DFT results

Hf1 N8 Pb2 Si3 in No. 5; PBEsol (remark: doubtful: the cell and its end members may not have kept one structure); energy of mixing from Pb3Si3N8 and Hf3Si3N8 in the C2 structure: -21.03 meV/atom